First-principles data

HSE06 predicts that Sn3Bi2Sb6 (space group No. 166) has a computed band gap including spin-orbit coupling of 0.00 eV.
r2SCAN gives Ti8C4Bi (space group C2/m) a computed band gap including spin-orbit coupling of 0.00 eV.
r2SCAN predicts that Hf2Ti5In5 (space group C2/m) has a computed band gap including spin-orbit coupling of 0.00 eV.
r2SCAN gives Ba2MgAu3 (space group No. 69) a computed band gap including spin-orbit coupling of 0.00 eV.